Crystal & System & Method & Remark & Log10 of the rate of crossing the barrier in s⁻¹ (from the gas at 1 Torr, per free site, 100 °C) & Log10 of the rate of crossing the barrier in s⁻¹ (from the gas at 1 Torr, per free site, 200 °C) & Log10 of the rate of crossing the barrier in s⁻¹ (from the gas at 1 Torr, per free site, 300 °C) & Log10 of the rate of crossing the barrier in s⁻¹ (from the gas at 1 Torr, per free site, 400 °C) & Log10 of the rate constant of crossing the barrier in s⁻¹ (from the adsorbed state, 100 °C) & Log10 of the rate constant of crossing the barrier in s⁻¹ (from the adsorbed state, 200 °C) \\
\hline
α-cristobalite SiO$_{2}$(101) slab with 4.9 single Si–OH groups per square nanometer of surface & reaction O-Si(SiCl3)Cl2* + glycol → O-Si(SiCl3)Cl(OCH2CH2OH)* + HCl (co-reactant's ligand exchange; following O-H* + Si2Cl6 → O-Si(SiCl3)Cl2* + HCl; the grafted Si is bonded to one O of the surface; SiCl3 = trichlorosilyl), simulation box cross-sectional area: 1.63 nm2 & transition-state theory on HSE06-D3(BJ)//r²SCAN+rVV10 & r2SCAN+rVV10 missed its lab check on barriers; a higher saddle may lie on the way & 3.1 & 2.1 & 1.4 & 1.0 & 4.7 & 6.3 \\